Computed values

We ran r²SCAN+rVV10 on tetrakis(dimethylamido)hafnium adsorbed on a full inhibitor layer of tris(dimethylamino)(methyl)silane (bound by SiMe(NMe2)3 + H* → SiC5H15N2* + C2H7N; 1.4 per nm²), less one molecule per cell, on a-SiO₂ with a surface OH coverage of 4.1 per nm² (A = 1.45 nm² per cell) (remark: not checked against measurements; one patch of a glass that a learned potential made; the slab has a lower form) and found that its molecular adsorption energy (negative if bound) is -1.25 eV.

When bis(ethylbenzene)molybdenum adsorbed on a full inhibitor layer of butanal (bound by butanal → C4H7O* + ½ H2; 5.9 per nm²), less one molecule per cell, on bare Mo(110) (1.54 nm² cell) is calculated with rev-vdW-DF2//r²SCAN+rVV10 (remark: not checked against measurements), the molecular adsorption energy (negative if bound) is -0.55 eV.

When (dimethylamino)trimethylsilane adsorbed on a-TiO₂ with a surface OH coverage of 4.1 per nm² (A = 1.46 nm² per cell) is calculated with rev-vdW-DF2//r²SCAN+rVV10 (remark: not checked against measurements; one patch of a glass that a learned potential made), the molecular adsorption energy (negative if bound) is -0.99 eV.

We ran rev-vdW-DF2//r²SCAN+rVV10 on bis(ethylbenzene)molybdenum adsorbed on clean tungsten (110) surface (A = 1.13 nm² per cell) (remark: this method missed its lab check on desorption; a lower, reacted state exists; a structure isn't fully relaxed; crowded by its periodic images; the adsorbed molecule has a nearly broken bond) and found that its molecular adsorption energy (negative if bound) is -4.07 eV.

When Si3H8 adsorbed on bare Si(100), with buckled dimers (p(2×2)) (1.18 nm² cell) is calculated with rev-vdW-DF2//r²SCAN+rVV10 (remark: this method missed its lab check on desorption), the molecular adsorption energy (negative if bound) is -0.78 eV.

We ran HSE06-D3(BJ)//r²SCAN+rVV10 on HfCl4 adsorbed on AlN(0001) with 0.75 ML NH₂ + 0.25 ML NH₃ on the surface Al atoms (A = 1.00 nm² per cell) (remark: not checked against measurements; the polar slab has an unscreened field) and found that its molecular adsorption energy (negative if bound) is -1.99 eV.

We ran rev-vdW-DF2//r²SCAN+rVV10 on HfI4 adsorbed on a full inhibitor layer of ethanol (bound by EtOH → C2H5O* + ½ H2; 4.7 per nm²), less one molecule per cell, on bare Cu(111) (1.48 nm² cell) (remark: not checked against measurements; the inhibitors move aside, over an unknown barrier) and found that its molecular adsorption energy (negative if bound) is -3.12 eV.

When bis(ethylcyclopentadienyl)ruthenium adsorbed on a full inhibitor layer of bis(dimethylamino)dimethylsilane (bound by SiMe2(NMe2)2 + H* → SiC4H12N* + C2H7N; 1.8 per nm²) on a-Al₂O₃ with a surface OH coverage of 7.2 per nm² (A = 1.11 nm² per cell) is calculated with rev-vdW-DF2//r²SCAN+rVV10 (remark: not checked against measurements; one patch of a glass that a learned potential made; the slab has a lower form), the molecular adsorption energy (negative if bound) is -0.66 eV.

We ran r²SCAN+rVV10 on (2,4-dimethylpentadienyl)(ethylcyclopentadienyl)ruthenium adsorbed on a full inhibitor layer of butanal (bound by butanal → C4H7O* + ½ H2; 5.6 per nm²) on pristine (100) surface of TiN (A = 1.78 nm² per cell) (remark: not checked against measurements) and found that its molecular adsorption energy (negative if bound) is -0.57 eV.

When tetrakis(dimethylamido)hafnium adsorbed on a full inhibitor layer of methoxytrimethylsilane (bound by SiMe3(OMe) → SiC4H11O* + ½ H2; 2.5 per nm²), less one molecule per cell, on clean ruthenium (0001) surface (A = 1.57 nm² per cell) is calculated with r²SCAN+rVV10 (remark: not checked against measurements), the molecular adsorption energy (negative if bound) is -1.67 eV.

We ran r²SCAN+rVV10 on FC6H4NH2 adsorbed on amorphous HfO2 with 6.7 OH per nm² (1.19 nm² cell) (remark: not checked against measurements; one patch of a glass that a learned potential made) and found that its molecular adsorption energy (negative if bound) is -1.42 eV.

We ran optB88-vdW//r²SCAN+rVV10 on MoCl5 adsorbed on a full inhibitor layer of acetic acid (bound by AcOH + OH* → C2H3O2* + H2O; 3.9 per nm²) on a-Ta₂O₅ with a surface OH coverage of 4.7 per nm² (A = 1.27 nm² per cell) (remark: not checked against measurements; one patch of a glass that a learned potential made; the slab has a lower form) and found that its molecular adsorption energy (negative if bound) is -1.51 eV.